formula & symmetry & system & functional & result \\
\hline
LaYGa2Si2 & P-3m1 & on the lattice of LaYGa2Al2 & BLYP & density of states within about 0.2 eV of the Fermi level 0.358 states/eV per atom \\
InAl3P3As & Pm & - & GGA-PBEsol & formation energy -0.44 eV/atom \\